According to r²SCAN+rVV10, Zr6ON2 in P-31m, trigonal has a volume per atom of 16 Å³ per atom.